First-principles data

1. Ag2HgSI2 (Cmc21): HSE06 hybrid DFT calculated electronic band gap 2.42 eV
2. AgNaRbAs (P2_1/m): HSE06 hybrid DFT calculated electronic band gap 1.37 eV
3. VSbF10 (P-1): HSE06 hybrid DFT calculated electronic band gap 4.59 eV
4. AIS (Pmn2_1): HSE06 hybrid DFT calculated electronic band gap 0.15 eV; vs experimental value: AgInS2 (phase not stated): band gap = 1.87 eV (approximate)